First-principles data

| compound | symmetry | method | theoretical VBM–CBM gap [eV] |
|---|---|---|---|
| As24Si20Sn | C2/m, No. 12 | r²SCAN+rVV10 | 0.00 |
| 6H-perovskite Ba3CdO9Ru2 | - | hybrid DFT (HSE06) | 2.80 |
| La9Ni5O19 | Fmm2, No. 42 | hybrid DFT (HSE06) | 2.28 |
| Ag11Sb | C2/m, No. 12 | DFT (r2SCAN) | 0.00 |